We ran HSE06 on monoclinic Np1 O4 Rb1 [P2₁/c] and found that its calculated minimum direct energy gap is 3.27 eV, its calculated band gap with SOC is 2.65 eV and its calculated smallest direct gap including spin–orbit coupling (SOC) is 2.68 eV.